DFT results

## MnSn<sub>2</sub>O<sub>6</sub> in P4<sub>2</sub>/mnm, no. 136
r2SCAN meta-GGA results
remark: the magnetic order is undecided
largest atomic moment: 2.55 μB
magnetisation: 0.35 T
lead of parallel spins over the best other order: 3 meV per magnetic atom

## Ba<sub>3</sub>Pd<sub>4</sub>Tl<sub>4</sub> in Immm, no. 71
r2SCAN meta-GGA results
shear modulus: 16 GPa
Young's modulus: 43 GPa

## AlGeSe in R-3m
DD-RSH-CAM with spin-orbit coupling results
computed band gap: 1.47 eV

## CsDyO<sub>2</sub> in P6<sub>3</sub>/mmc, no. 194
r2SCAN meta-GGA results
volume: 18.4 Å³/atom